Computed values

Task: estimate the RPBE//r²SCAN+rVV10 result for the reaction O-AlEt2* + H2O → O-AlEt(OH)* + C2H6 (co-reactant's ligand exchange; following O-H* + AlEt3 → O-AlEt2* + C2H6; the grafted Al is bonded to two O of the surface) on hydroxylated monoclinic HfO2(001), with 7.6 bridging OH per nm² (1.06 nm² cell) (remark: r2SCAN+rVV10 missed its lab check on barriers; the barrier may be largely the molecule's release from another site).
Answer: E_act (adsorbed reactants → TS) 0.69 eV, relative energy of the TS (separated reactants = 0) 0.37 eV and E(TS) − E(adsorbed products) 2.44 eV

Task: estimate the RPBE//r²SCAN+rVV10 result for the reaction Ti(NMe2)4 → Ti(NMe2)3* + NMe2* (dissociative adsorption) on bare monoclinic ZrO2(-111) (1.33 nm² cell) (remark: r2SCAN+rVV10 missed its lab check on barriers; a higher saddle may lie on the way).
Answer: E_act (adsorbed reactants → TS) 0.08 eV, relative energy of the TS (separated reactants = 0) 0.81 eV, activation barrier for the reverse reaction 0.23 eV and overall reaction barrier, taken as the largest uphill energy difference from any earlier to any later state 0.81 eV

Task: estimate the rev-vdW-DF2//r²SCAN+rVV10 result for the reaction Ta(NMe2)5 → Ta(NMe2)4* + NMe2* (dissociative adsorption) on clean tungsten (110) surface (1.13 nm² cell) (remark: r2SCAN+rVV10 missed its lab check on barriers; a barrierless path may exist; a lower path may exist; other bonds change too).
Answer: activation barrier relative to the start of the reaction pathway 0.03 eV, saddle-point energy relative to the separated reactants -2.04 eV, activation energy of the reverse reaction 0.96 eV and energetic span of the reaction path (largest rise from any state to a later one) 0.03 eV

Task: estimate the HSE06-D3(BJ)//r²SCAN+rVV10 result for the reaction H(g) + SiH2Cl* → SiH2* + HCl(g) (abstraction by a radical) at a surface C atom on otherwise H-covered diamond(111) (a neighbouring C bears H, 0.88 nm² cell) (remark: r2SCAN+rVV10 missed its lab check on barriers).
Answer: barrier height referenced to the adsorbed state 0.51 eV, saddle-point energy relative to the separated reactants 0.48 eV, reverse activation barrier measured from the adsorbed final state 0.62 eV and overall reaction barrier, maximum energy rise from any state to a subsequent state, including product desorption 0.51 eV

Q: What does RPBE//r²SCAN+rVV10 give for the etch step (*Ge)SiHF2 → *GeH + SiF2(g) (SiF2 leaving) on slab of Ge(111) whose top-layer atoms are each capped with one H (1.25 nm² cell) (remark: r2SCAN+rVV10 missed its lab check on barriers)?
A: The activation energy is 2.27 eV.

Task: estimate the rev-vdW-DF2//r²SCAN+rVV10 result for the etch step (*N)2(*NH)SiF + HF(g) + H2O(g) → (*N)(*NH)SiF2 + *NH + H2O(g) (HF breaking the Si-N back bond (to *N), with H2O as the proton's relay) on β-Si3N4(0001) slab covered with 6.0 F/nm² and 6.0 NH/nm² (1.50 nm² cell) (remark: r2SCAN+rVV10 missed its lab check on barriers).
Answer: E_act (adsorbed reactants → TS) 1.18 eV, relative TS energy (separated reactants = 0) 0.26 eV and E(TS) − E(adsorbed products) 0.45 eV

Q: What does RPBE//r²SCAN+rVV10 give for the reaction O-WF5* + MeOH → O-WF4(OMe)* + HF (co-reactant's ligand exchange; following O-H* + WF6 → O-WF5* + HF; the grafted W is bonded to one O of the surface) on low-cristobalite SiO2(101) carrying 4.9 single (Q³) SiOH groups per 100 Å² (1.63 nm² cell) (remark: r2SCAN+rVV10 missed its lab check on barriers)?
A: The E_act (adsorbed reactants → TS) is 1.55 eV, the relative energy of the TS (separated reactants = 0) is 1.14 eV and the E(TS) − E(adsorbed products) is 1.23 eV.

Q: What does RPBE//r²SCAN+rVV10 give for the reaction O-H* + O-Sn(NMe2)3* → (O)2Sn(NMe2)2* + HNMe2 (later ligand exchange; following O-H* + Sn(NMe2)4 → O-Sn(NMe2)3* + HNMe2; the grafted Sn is bonded to one O of the surface) on Si(100)-2×1 saturated with coadsorbed OH and H (one pair per dimer, all OH on one side of the row) (1.18 nm² cell) (remark: r2SCAN+rVV10 missed its lab check on barriers; may be largely strain)?
A: The activation energy is 0.36 eV, the E(TS) − E(adsorbed products) is 0.37 eV and the effective barrier with desorption included (largest climb from any state to a later one along the reaction path) is 0.36 eV.